DFT results

LDA run on periodic (111) heterostructure of alternating SrTiO3 and LaScO3 perovskite layers, m = 3 and n = 1 cation layers, stress σ = 0, P1 (remark: not checked against measurements) finished: calculated Eg = 2.6 eV
LDA run on monoclinic (P21/c) HfO2 with La on 6.25% of the cation sites, Si on 3.12% of the cation sites and compensating vacancies on 1.56% of the O sites, stress-free, one quasi-random Hf29La2SiO63 cell (remark: not checked against measurements) finished: calculated Eg (counting any defect levels) = 4.0 eV